compound  space group  method  result
TaNb5Ru2  No. 139  DFT-r2SCAN  DOS(EF) (with SOC) 0.47 per eV per atom; E_coh (SOC) 6.67 eV atom⁻¹
BaSeO3 (barium selenite)  No. 62  DFT-r2SCAN  mean atoms-in-molecules (AIM) charge on Ba 1.67 e; mean atoms-in-molecules (AIM) charge on Se 1.98 e; mean atoms-in-molecules (AIM) charge on O -1.22 e